Crystal; Symmetry; System; Method; Remark; Result
sapphire (alumina); -; C replacing O, spin state with total moment 1 μB for defect charge -1 and 0 μB for defect charge -2, metastable form of the defect at charge -2; HISS; such values missed their lab check; "vertical emission energy for radiative electron capture at charge state -1 1.72 eV; vertical excitation energy from the defect level to the CBM, initial charge state -2 4.50 eV; vertical photoluminescence energy for hole capture at charge -2 4.95 eV; E_abs for hole photoemission to the valence band from q = -1 (vertical) 7.72 eV"
beta-silicon nitride; -; C replacing N next to a vacant N site, at N sites with 3 Si neighbors (average 1.73 Å) and 3 Si neighbors (average 1.74 Å), spin moment 1 μB in the +1 charge state and 0 μB in the 0 charge state, with the +1 charge state in a metastable structure; HISS; "one charge is never the lowest (negative U); such values missed their lab check"; "vertical emission energy for radiative electron capture at charge state +1 3.78 eV; vertical excitation energy from the defect level to the CBM, initial charge state 0 6.23 eV; vertical photoluminescence energy for hole capture at charge 0 0.39 eV; E_abs for hole photoemission to the valence band from q = +1 (vertical) 2.84 eV"
hexagonal La2O3; P-3m1; C on O's site, net spin 0 μB at charge +6 and 1 μB at charge +5, in a metastable form at charge +6; DFT-HSE06; "one charge is never the lowest (negative U); an unsure charge correction; the host also self-traps holes; such energies were too low in their lab check"; "vertical photoluminescence energy for hole capture at charge +5 0.70 eV; E_abs for hole photoemission to the valence band from q = +6 (vertical) 4.45 eV"
zinc-blende Si0.5Ge0.5; -; P replacing Ge next to a vacant Si site, ordered alloy, total magnetic moment 1 μB for q = 0 and 2 μB for q = -1; DD-r2SCAN; "the spin is unsure; such values missed their lab check"; "vertical emission energy for radiative electron capture at charge state 0 0.53 eV; vertical excitation energy from the defect level to the CBM, initial charge state -1 0.80 eV; vertical photoluminescence energy for hole capture at charge -1 0.29 eV; E_abs for hole photoemission to the valence band from q = 0 (vertical) 0.57 eV"
ordered Hf0.5Zr0.5O2; No. 7; oxygen divacancy, O sites coordinated by 2 Hf + 1 Zr (mean bond 2.11 Å) and by 2 Hf + 2 Zr (mean bond 2.19 Å), magnetic moment 1 μB for q = -1 and 0 μB for q = -2, q = -1 in its metastable geometry; DFT-HSE06; "one charge is never the lowest (negative U); the host also self-traps holes; such energies were too low in their lab check"; "vertical photoluminescence energy for hole capture at charge -2 4.12 eV; E_abs for hole photoemission to the valence band from q = -1 (vertical) 5.60 eV"
cubic indium oxide; -; Mg replacing In, In site with 6 O ligands, mean bond length 2.19 Å, net spin moment 2 μB when the charge is +1 and 1 μB when it is 0; DFT-r2SCAN; "the same atoms are lower as another defect; one charge would lose its carrier to a band; such energies were too low in their lab check"; vertical emission energy for radiative electron capture at charge state +1 1.43 eV
diamond cubic silicon; No. 227; substitutional N next to substitutional S, N↑ − N↓ equivalent to 0 μB at q = +1 and 1 μB at q = 0; DD-r2SCAN; "depends on the cell's size; such values missed their lab check"; "vertical emission energy for radiative electron capture at charge state +1 0.13 eV; vertical excitation energy from the defect level to the CBM, initial charge state 0 0.17 eV; vertical photoluminescence energy for hole capture at charge 0 0.98 eV; E_abs for hole photoemission to the valence band from q = +1 (vertical) 1.02 eV"
α-quartz silica; -; S replacing O next to an interstitial H atom, spin state with total moment 1 μB for defect charge +2 and 0 μB for defect charge +1, metastable form of the defect at charge +1; DFT-HSE06; "the same atoms are lower as another defect; the pair isn't bound at some charges; such energies were too low in their lab check"; "vertical emission energy for radiative electron capture at charge state +2 6.37 eV; E_abs for hole photoemission to the valence band from q = +2 (vertical) 1.45 eV"